| formula | symmetry | case | theory | Bader charge of Ga (ground state) [e] | change in the Bader charge of Ga (from the perfect crystal) [e] |
|---|---|---|---|---|---|
| InGaZnO4 | P2/m | vanadium incorporated on the Ga sublattice, Ga and Zn ordered in rows, charge +2, atom: Ga with 5 O at 1.87 to 2.09 Å, 3.3 Å from the defect | r²SCAN | 1.93 | 0.00 |
| GaN | - | P_N–O_N center, charge +1, atom: Ga with 2 N at 1.91 Å, 1 O at 2.02 Å and 1 P at 2.20 Å, 2.0 Å from the defect | r²SCAN | 1.47 | -0.14 |
| zinc-blende GaAs | F-43m | N on As's site next to a vacancy of As, charge +1, atom: Ga with 1 N at 1.97 Å and 2 As at 2.45 Å, 2.0 Å from the defect | r²SCAN | 0.86 | 0.19 |